DFT-PBE gives Sn₂CO₆ in No. 21 (remark: doubtful) a harmonic average of the effective mass of holes over crystal directions of 5.186 m_e.